{"compound": "Si vacancy near the interface of HfO2/SiO2 on Si0.75Ge0.25(001) strained to Si", "system": "7.3 Å into the Si0.75Ge0.25 from interface 1, the upper (001) face of Si0.75Ge0.25 against SiO2, at a site bonded to 2 Ge + 2 Si", "method": "r2SCAN meta-GGA", "remark": "one site in one model; a metastable level in HSE06; not converged with the cell's size; the same calculation in HSE06 missed its lab check", "transition level above valence band of Si0.75Ge0.25 (0/-1) [eV]": 0.18, "transition level above valence band of Si0.75Ge0.25 (-1/-2) [eV]": 0.52}
{"compound": "metal-insulator-metal stack (amorphous Al2O3, TiN(001) electrodes, O excess of 5.2 atoms/nm²)", "system": "Ti atom (bonded to 1 O at 1.90 Å and 6 N at 2.10 to 2.35 Å; bonded to the added O; 4.3 Å into the electrode from the electrode's outer plane) at interstitial O (3.2 Å into the electrode from the electrode's outer plane) in a stack", "method": "LAK ΔSCF on r2SCAN geometries", "remark": "atoms' shifts narrowly missed their lab check; one small model of the interface; the stack has a lower, rebuilt form", "core-level Ti 2p binding-energy shift (relative to the same atom without the defect) [eV]": 0.26}